Computed values

r2SCAN run on Cu15Si4 [I-43d] finished: Cu 3d electron count per atom (filled states) = 9.8, normalized first moment of the occupied Cu 3d projected density of states about EF = -3.54 eV, Si 3p electron count per atom (filled states) = 3.6, normalized first moment of the occupied Si 3p projected density of states about EF = -4.53 eV
r2SCAN run on Zr4Cr2Ge5 [Ibam, orthorhombic] finished: Zr 4d electron count per atom (filled states) = 3.1, normalized first moment of the occupied Zr 4d projected density of states about EF = -2.40 eV, Cr 3d electron count per atom (filled states) = 5.0, normalized first moment of the occupied Cr 3d projected density of states about EF = -2.39 eV, Ge 4s electron count per atom (filled states) = 1.4, normalized first moment of the occupied Ge 4s projected density of states about EF = -9.17 eV
r2SCAN run on Mg2TiRh4In [P4/mmm, tetragonal] finished: unscreened free-electron (Drude) plasma energy = 3.91 eV, minimum unscreened plasma energy over polarizations = 3.78 eV, lowest plasmon excitation energy = 15.34 eV, solar absorptance at zero transmittance = 44 %, T_vis of a 10 nm film = 20 %, width of the hyperbolic region = 0.00 eV
r2SCAN+rVV10 run on K6HBr3Cl2 [C2/m, monoclinic] finished: average QTAIM charge of K = 0.83 e, average QTAIM charge of H = -0.79 e, average QTAIM charge of Br = -0.83 e, average QTAIM charge of Cl = -0.85 e
r2SCAN+U shifted to the HSE06 gap run on KFe4(PO4)3 [P2_1/c, monoclinic] finished: refractive index at 589 nm for light polarized nearly perpendicular to the ab plane = 1.70, refractive index at 589 nm for light polarized along b = 1.71, principal refractive index at 589 nm (7° from a) = 1.72
r2SCAN + spin-orbit coupling run on ordered Hf0.5Zr0.5Co [Fm-3m, cubic] finished: μ₀M_spin = 0.34 T
r2SCAN run on ilmenite CdTiO3 [R-3] finished: Vzz(O) = 2.47 ×10²¹ V/m², asymmetry parameter of the electric field gradient at O = 0.89, absolute value of eQV_zz/h at the oxygen nucleus = 1.53 MHz, frequency of the uppermost O NQR line = 0.411 MHz
r2SCAN run on TiRhCu [Pnma, orthorhombic] finished: bulk resistivity times mean free path along the axis where the product is largest = 18.3 ×10⁻¹⁶ Ω m²